At the PBEsol level, CrTi2VC4 in C2/m shows a D(E) averaged from about 0.2 eV below to about 0.2 eV above E$_{F}$ of 0.455 states/eV per atom. At the PBE level, SnPbGe$_{2}$ in P$\bar{4}$m2 (uniaxially strained by -0.75% along [100]) (remark: doubtful) shows a D(E) averaged from about 0.2 eV below to about 0.2 eV above E$_{F}$ of 0.131 states/eV per atom. According to PBEsol, Mg2CdFeO4 in P4/mmm (at 7.5 GPa) has a D(E) averaged from about 0.2 eV below to about 0.2 eV above E$_{F}$ of 0.379 states/eV per atom, a degree of spin polarisation around E$_{F}$ of -70.49 % and a maximum spin magnetic moment on a single atom of 2.731 μB. According to PBE+D3(BJ), NbMoSe3Te in P3m1 (+1.6% biaxial strain in the (0001) plane) has a D(E) averaged from about 0.2 eV below to about 0.2 eV above E$_{F}$ of 0.598 states/eV per atom, a total energy per atom referenced to zero strain of 5.301 meV/atom and a ⟨σ$_{∥}$⟩ (tension positive) of 2.719 GPa. According to PBEsol, HfZr3CN3 in R3m (+1.5% uniaxial strain along [1-100]) has a D(E) averaged from about 0.2 eV below to about 0.2 eV above E$_{F}$ of 0.305 states/eV per atom, a total energy per atom referenced to zero strain of 3.047 meV/atom and a uniaxial stress (tension positive) of 5.549 GPa. According to revTPSS, corundum divanadium trioxide (remark: doubtful) has a D(E) averaged from about 0.2 eV below to about 0.2 eV above E$_{F}$ of 0.264 states/eV per atom and a degree of spin polarisation around E$_{F}$ of 38.53 %. At the LDA level, AuAgPb$_{3}$ in C2 (uniaxially strained by -4.5% along [001]) shows a D(E) averaged from about 0.2 eV below to about 0.2 eV above E$_{F}$ of 0.411 states/eV per atom. According to PBE, EuZnAlP$_{2}$ in P2$_{1}$/m (uniaxially strained by +1.5% along [010]) (remark: doubtful) has a D(E) averaged from about 0.2 eV below to about 0.2 eV above E$_{F}$ of 0.304 states/eV per atom, a degree of spin polarisation around E$_{F}$ of 18.86 % and a total energy per atom referenced to zero strain of 0.909 meV/atom. At the r2SCAN level, NbW$_{2}$ in P$\bar{3}$m1 shows a D(E) averaged from about 0.2 eV below to about 0.2 eV above E$_{F}$ of 0.726 states/eV per atom and a mean carrier speed at the Fermi energy of 5.840 10⁵ m/s. According to PBE, K$_{2}$TaBiO$_{6}$ in P4/mmm (remark: doubtful) has a D(E) averaged from about 0.2 eV below to about 0.2 eV above E$_{F}$ of 0.219 states/eV per atom. At the r²SCAN+rVV10 level, Zr3Mo3GaSn in R3 (at 3 GPa) shows a D(E) averaged from about 0.2 eV below to about 0.2 eV above E$_{F}$ of 1.016 states/eV per atom. At the r2SCAN level, Ni$_{2}$NBr in P3m1 shows a D(E) averaged from about 0.2 eV below to about 0.2 eV above E$_{F}$ of 0.965 states/eV per atom and a mean carrier speed at the Fermi energy of 2.338 10⁵ m/s. At the PBE level, La$_{3}$Tl in Pm$\bar{3}$m (+0.5% (001) biaxial strain) shows a D(E) averaged from about 0.2 eV below to about 0.2 eV above E$_{F}$ of 1.295 states/eV per atom. At the PBE level, Au$_{2}$In$_{3}$Sb in R3m (+2% (0001) biaxial strain) shows a D(E) averaged from about 0.2 eV below to about 0.2 eV above E$_{F}$ of 0.378 states/eV per atom and a ⟨σ$_{∥}$⟩ (tension positive) of 1.289 GPa. At the PBEsol level, TiTaCo$_{6}$ in P4/mmm shows a D(E) averaged from about 0.2 eV below to about 0.2 eV above E$_{F}$ of 1.143 states/eV per atom, a degree of spin polarisation around E$_{F}$ of -60.05 % and a maximum spin magnetic moment on a single atom of 1.015 μB. At the r2SCAN level, carborundum (SiC) in P6$_{3}$/mmc shows a D(E) averaged from about 0.2 eV below to about 0.2 eV above E$_{F}$ of 0.104 states/eV per atom. At the LAK level, Ag$_{3}$In$_{3}$BiSb in Pm shows a D(E) averaged from about 0.2 eV below to about 0.2 eV above E$_{F}$ of 0.402 states/eV per atom. According to LDA, CdCuO$_{2}$ in P3m1 (uniaxially strained by +2.4% along [0001]) has a D(E) averaged from about 0.2 eV below to about 0.2 eV above E$_{F}$ of 0.726 states/eV per atom and a maximum spin magnetic moment on a single atom of 0.001 μB. According to SCAN, WVC2 in Pmm2 (+1.2% shear strain between [001] and [100]) has a D(E) averaged from about 0.2 eV below to about 0.2 eV above E$_{F}$ of 0.734 states/eV per atom and a mean carrier speed at the Fermi energy of 2.930 10⁵ m/s. According to PBEsol, Mn2PtNi5 in P4/mmm (-2% uniaxial strain along [100]) has a D(E) averaged from about 0.2 eV below to about 0.2 eV above E$_{F}$ of 1.078 states/eV per atom, a degree of spin polarisation around E$_{F}$ of 12.99 %, a maximum spin magnetic moment on a single atom of 3.218 μB, a total energy per atom referenced to zero strain of 2.527 meV/atom and a uniaxial stress (tension positive) of -3.416 GPa. At the r2SCAN level, BiSb$_{3}$Se$_{2}$Te$_{4}$ in Imm2 (under 0.5 GPa) shows a D(E) averaged from about 0.2 eV below to about 0.2 eV above E$_{F}$ of 0.547 states/eV per atom. According to r²SCAN+SOC, Cd$_{3}$SiS in P3m1 (keeping the Ca$_{3}$SiS lattice) has a D(E) averaged from about 0.2 eV below to about 0.2 eV above E$_{F}$ of 0.203 states/eV per atom. According to optB88-vdW, a 2D sheet of TiPBr (uniaxially strained in-plane by +3%, normal to a shortest lattice vector) (remark: doubtful) has a D(E) averaged from about 0.2 eV below to about 0.2 eV above E$_{F}$ of 0.156 states/eV per atom. According to LDA, GeSSe in P3m1 has a D(E) averaged from about 0.2 eV below to about 0.2 eV above E$_{F}$ of 0.209 states/eV per atom, a G$_{VRH}$ of 21.63 GPa, an aggregate Young's modulus Y (VRH) of 55.56 GPa, a C$_{11}$ of 133.8 GPa, a C$_{12}$ of 60.67 GPa and a C$_{13}$ of 18.03 GPa. At the LDA level, La$_{2}$NiSiS$_{6}$ in P4/mmm (under 10 GPa) shows a D(E) averaged from about 0.2 eV below to about 0.2 eV above E$_{F}$ of 0.334 states/eV per atom. According to r2SCAN, Hf3Zr in Pmm2 (+1.2% biaxial strain in the (010) plane) has a D(E) averaged from about 0.2 eV below to about 0.2 eV above E$_{F}$ of 0.676 states/eV per atom and a mean carrier speed at the Fermi energy of 4.052 10⁵ m/s. According to optB88-vdW, LuAuGe in P6$_{3}$mc (remark: doubtful) has a D(E) averaged from about 0.2 eV below to about 0.2 eV above E$_{F}$ of 0.151 states/eV per atom. According to PBEsol, NbTeF2 in P4/mmm (+3.6% biaxial strain in the (001) plane, other dimensions held) has a D(E) averaged from about 0.2 eV below to about 0.2 eV above E$_{F}$ of 0.646 states/eV per atom, a mean carrier speed at the Fermi energy of 4.178 10⁵ m/s, a total energy per atom referenced to zero strain of 36.78 meV/atom and a ⟨σ$_{∥}$⟩ (tension positive) of 6.944 GPa. According to PBE, C54-titanium disilicide (+2.4% (001) biaxial strain) has a D(E) averaged from about 0.2 eV below to about 0.2 eV above E$_{F}$ of 0.371 states/eV per atom, a total energy per atom referenced to zero strain of 14.70 meV/atom and a ⟨σ$_{∥}$⟩ (tension positive) of 6.517 GPa. According to PBE, CoRuSi$_{2}$ in P4mm (under 12 GPa) has a D(E) averaged from about 0.2 eV below to about 0.2 eV above E$_{F}$ of 0.577 states/eV per atom and a mean carrier speed at the Fermi energy of 2.855 10⁵ m/s. At the LDA level, TaMoS$_{2}$Se$_{2}$ in P3m1 (-1.5% (0001) biaxial strain) shows a D(E) averaged from about 0.2 eV below to about 0.2 eV above E$_{F}$ of 0.432 states/eV per atom. According to PBEsol, SnSi2 in Imm2 (on the lattice of GeSi2) has a D(E) averaged from about 0.2 eV below to about 0.2 eV above E$_{F}$ of 0.036 states/eV per atom.